Simulation summary

[PBE+D3(BJ)] TlGaSeTe (#160), sheet, number of layers: 1: work function = 4.5 eV
[GGA-PBEsol] HfZrZn (#107) (remark: without LO-TO splitting): highest zone-center phonon frequency = 190 cm-1
[optB88-vdW] w-boron nitride(10-10) surface (#186), slab thickness = 6.6 Å (remark: doubtful: it includes the strain energy of another functional's geometry): surface energy = 0.8 J/m2
[revPBE] GaAl3N3P(11-20) surface (#156), slab thickness = 5.0 Å (remark: doubtful: it includes the strain energy of another functional's geometry): surface energy = 1.1 J/m2